DFT results

| crystal | symmetry | experiment | method | ΔE_f [eV per atom] |
|---|---|---|---|---|
| AgAu5 | #8 | - | DFT-r2SCAN | -0.03 |
| LiTlZnCl4 | P21/m | - | r²SCAN+rVV10 | -1.55 |
| CsGaSn2F8 | #2 | - | DFT-r2SCAN | -2.67 |
| LiPbNpCl6 | #163 | - | r²SCAN+U | -1.95 |
| Y3W2N6 | #139 | - | DFT-r2SCAN | -1.26 |
| Sc2InC | #166 | - | DFT-r2SCAN | -0.68 |
| Li3Cd2RuO6 | #12 | - | DFT-r2SCAN | -1.55 |
| V2CrRu | P4/mmm | - | DFT-r2SCAN | -0.26 |
| iron(II) metasilicate | #61 | formation enthalpy -2390.4 kJ/mol for Fe2Si2O6, or -2.4775 eV/atom (ferrosilite, 298 K) | r²SCAN+U | -2.48 |
| Ti6InBi | #38 | - | DFT-r2SCAN | -0.18 |
| ThCu6 | #62 | - | DFT-r2SCAN | -0.14 |
| C24H38N8O8 | P-1 | - | r²SCAN+rVV10 | -0.35 |
| FeNi2 | #12 | - | DFT-r2SCAN | -0.06 |
| Cu3Zn(OH)6Cl2 | #166 | - | r²SCAN+U | -1.08 |
| WCrPt6 | P4/mmm | - | DFT-r2SCAN | -0.29 |
| Rb3Ac2NpSe6 | #12 | - | r²SCAN+rVV10 | -1.99 |
| Rb3IrO6 | P4/mnc | - | DFT-r2SCAN | -1.08 |
| LaPt2As2 | #139 | - | DFT-r2SCAN | -0.98 |
| Li4MnO4 | #2 | - | r²SCAN+U | -2.03 |
| Sc4Pt3Au | R-3m | - | DFT-r2SCAN | -1.19 |
| Y3Fe7B2 | P63/mmc | - | DFT-r2SCAN | -0.13 |
| Sr2CuZnO2Se2 | P3m1 | - | DFT-r2SCAN | -1.78 |
| In2SnO5 | Pnma | - | DFT-r2SCAN | -1.78 |
| NpSbSe4 | #12 | - | r²SCAN+rVV10 | -0.82 |